1. Al6P5As (P3m1, #156): PET-OMAD-S (machine-learned potential) formation enthalpy -0.5 eV per atom
2. Pb3Ga8 (Immm, #71): DFT (r2SCAN) formation enthalpy 0.1 eV per atom
3. WCo2Al (P4/mmm, #123): MACE-MPA-0 (machine-learned potential) formation enthalpy -0.3 eV per atom
4. CaSrRu2O6 (Amm2, #38): DFT (PBEsol) formation enthalpy -1.9 eV per atom
5. Ag3In2Sn (P4/mmm, #123): DFT (PBEsol) formation enthalpy 0.0 eV per atom
6. BaSrScTaO6 (P4/nmm, #129): DFT (PBE) (remark: doubtful: it includes the strain energy of another functional's geometry) formation enthalpy -3.2 eV per atom
7. cubic perovskite NdAlO3: r2SCAN+rVV10 (remark: not the ground state; doubtful: it includes the strain energy of another functional's geometry) formation enthalpy -3.6 eV per atom; vs experiment: NdAlO3 (perovskite, R-3c): formation enthalpy -1794.1 kJ/mol (298 K)
8. SnMoTe4 (P-3m1, #164): r2SCAN+rVV10 (remark: doubtful: it includes the strain energy of another functional's geometry) formation enthalpy 0.0 eV per atom
9. MoReS2Se2 (P3m1): DFT (PBE) (remark: doubtful: it includes the strain energy of another functional's geometry) formation enthalpy -0.5 eV per atom
10. InGa3PAs3 (Pm, #6): SevenNet-l3i5 (machine-learned potential) formation enthalpy -0.3 eV per atom
11. Cd2HgZn3Te6 (P3m1, #156), P3m1 configuration, 30% heteroatomic pairs: DFT (PBEsol) formation enthalpy -0.3 eV per atom
12. MgCo3Ni3Sn6 (Cmm2, #35): DFT (PBEsol) formation enthalpy -0.2 eV per atom